According to r2SCAN on HSE06 geometries, C on O's site in bixbyite In2O3 [Ia-3] (charge +3, spin 1/2, about C1 symmetry, nucleus: In with 5 O at 2.11 to 2.18 Å, 3.32 Å from the atom with the most spin) (remark: this charge is never the stable one) has a quadrupole coupling eQVzz/h of ¹¹⁵In of 129 MHz and a net spin on the atom (in its Voronoi cell) of 0.141 electrons.
At the HSE06 level, Ga-site W (WGa) in indium gallium zinc oxide (InGaZnO<sub>4</sub>) [P2/m] (Ga and Zn ordered in rows, charge +2, spin 1/2, about Cs symmetry, nucleus: In with 6 O at 2.12 to 2.29 Å, 3.69 Å from the atom with the most spin, mean of 2 alike) (remark: sensitive to the k-mesh; the sign means little, as η is near 1) shows a quadrupole coupling eQVzz/h of ¹¹⁵In of 171 MHz and a field-gradient asymmetry η of 0.95.